Simulation summary

Within r2SCAN+U, hollandite TiO2 (I4/m, #87) is found to have a magnetic moment of 0.00 μB per atom.